DFT results

1. reaction Ru(PhEt)(chd)* → Ru(cyclo[C(CHCH3)CHCHCHCHCH])(chd)* + H* on Ru(10-11), PhEt: ethylbenzene, chd: 1,3-cyclohexadiene: harmonic transition-state theory on rev-vdW-DF2 (remark: this method missed its lab check on barriers; an adsorbate's ring lies on the surface, and has nearly left its metal) base-10 logarithm of the per-site reverse rate constant in s⁻¹ at 300 °C and unit coverages -20.6
2. the reaction H2O* + F* → HF* + OH* on Ir(100): harmonic transition-state theory on rev-vdW-DF2 (remark: this method missed its lab check on barriers; a lower minimum than the products' lies just after the saddle) base-10 logarithm of the per-site reverse rate constant in s⁻¹ at 300 °C and unit coverages 11.6
3. ethylcyclopentadienyl elimination from surface-bound Al(N(CH3)2)2(EtCp) to Al(N(CH3)2)2* + EtCp* on the Al/Ru-terminated (110) surface of RuAl: harmonic transition-state theory on rev-vdW-DF2 (remark: this method missed its lab check on barriers) base-10 logarithm of the per-site reverse rate constant in s⁻¹ at 300 °C and unit coverages 6.2, common logarithm of the reaction probability per molecule striking the surface from the gas at 300 °C 0.0
4. reaction Al(CH3CH(CH2)CH3)3I* + Cu* → Al(CH3CH(CH2)CH3)2I* + Cu(CH3CH(CH2)CH3)* on Al/Cu-terminated θ-CuAl2(101): harmonic transition-state theory on r²SCAN+rVV10//rev-vdW-DF2 (remark: the same calculation in rev-vdW-DF2 missed its lab check on barriers; a bond is so stretched that an adsorbate may be little more than its pieces) base-10 logarithm of the per-site reverse rate constant in s⁻¹ at 300 °C and unit coverages -0.2